At the r2SCAN+rVV10//rev-vdW-DF2 level, Ta(CH₂)(CH₃)* dissociation to Ta(CH₃)* + CH₂* on TaSi₂(10-12)-Si (remark: the same calculation in rev-vdW-DF2 missed its lab check) shows an Ea from the adsorbed reactant of 1.16 eV.
According to r2SCAN meta-GGA, a vacancy of Si next to interstitial H in 4H-SiC in P63mc (4H polytype, charge -1, C3v symmetry, local vibrational mode: the highest of 3, mainly a stretch of C-H) (remark: the ground state's spin is unsure) has a harmonic wavenumber ν̃ of 3018 cm-1, a harmonic LVM frequency ω after D-for-H substitution at the defect of 2213 cm-1 and a harmonic wavenumber for ¹²C → ¹³C isotopic substitution at a site 1.10 Å from the H atom of the defect of 3010 cm-1.
According to r2SCAN+rVV10, the reaction Si-O + NH3 → Si-NH2 + H-O of one molecule with one Si-O bond in amorphous organosilicate dielectric (SiCOH) with a CH₂ bridge fraction of 0.25 (model composition Si₃₂C₁₆O₄₈H₃₂) (initial structure without the molecule, one site selected for a low TS, d(Si–O) = 1.62 Å, ∠Si–O–Si = 135°, neighbors: 4 O (attacked Si), 2 Si (leaving O)) (remark: the glass is a bond-switching model) has a Bader charge on the attacked Si atom of 3.27 e and a Bader charge on the leaving O atom of -1.64 e.
According to r2SCAN on r2SCAN+rVV10 geometries, a surface Hf atom (bonded to 6 O, and to N of the adsorbate; 0.9 Å below the adsorbate-free surface's top heavy atom) beside the adsorbed product of the step O-H* + O-Hf(NEtMe)3* → (O)2Hf(NEtMe)2* + HNEtMe (earlier: Hf(NEtMe)4 binds at O-H and loses NEtMe as HNEtMe) on hydroxylated (001) face of monoclinic-phase HfO₂ bearing 7.6 bridging OH groups per square nanometer (0.95 nm⁻² coverage) (remark: the product may have lower forms) has a net Bader charge of the hafnium atom in the ground state of 2.63 e and an atoms-in-molecules (AIM) charge on Hf with the core vacancy present and its charge counted of 2.76 e.
At the ωB97M-V/C-PCM//B3LYP-D4 with no outer waters and a literature proton hydration energy level, the aqueous equilibrium C10H18N2O8²⁺ ⇌ C10H17N2O8⁺ + H⁺ (ligand, in any protonation state: ethylenediaminetetraacetate) (remark: the same calculation in ωB97M-V/SMD missed its lab check) shows a pKa (25 °C) of -6.7.
At the optB88-vdW//r2SCAN+rVV10 level, an inhibitor layer of diethyl disulfide (bound by Et2S2 → 2 C2H5S*) on W(110) (clean surface) (supercell area of 1.48 nm²) (remark: r2SCAN+rVV10 missed its lab check on layers' densities and losses) shows a coverage at saturation, defined by site exhaustion or by further molecules gaining over 2.1 eV less than the first of 2.7 molecules per nm².
At the HSE06-D3(BJ)//r2SCAN+rVV10 level, the reaction O-HfCl3* + H2O → O-HfCl2(OH)* + HCl (co-reactant's ligand exchange; following O-H* + HfCl4 → O-HfCl3* + HCl; the grafted Hf is bonded to one O and two OH of the surface) on hydroxylated α-Al₂O₃(0001) with 15.3 bridging OH/nm² (surface supercell of 1.37 nm²) (remark: not checked against measurements) shows an adsorption energy before reaction (negative if bound) of -0.74 eV, an E_rxn (separated products vs. separated reactants) of 0.48 eV, a pre-desorption reaction energy, from separated reactants to adsorbed products of -0.09 eV and a desorption energy of the gaseous product of 0.56 eV.
At the r2SCAN+rVV10 level, rutile-type TiO₂ with 2 substitutional Y on the Ti sublattice and 1 vacancy on the O sublattice per 8-formula-unit cell (most stable candidate in the search, (101) layer of P1 symmetry locked in plane to the IrO₂ lattice) (remark: not checked against measurements; the rutile cell is partly reconstructed) shows a strain energy relative to the unstrained cell of 83.1 meV per formula unit, a ½(σ11 + σ22) in the film plane (positive when tensile) of -3.0 GPa, an in-plane strain imposed via the basal lattice parameter (positive = tensile) of -5.57 % and an imposed in-plane lattice strain via the c-axis length (+ = tensile) of 0.77 %.